DFT results

At the r2SCAN+U+rVV10 level, KMo2Br11 (P-1) shows a NN Mo–Br separation of 2.42 Å and a NN K–Br separation of 3.38 Å.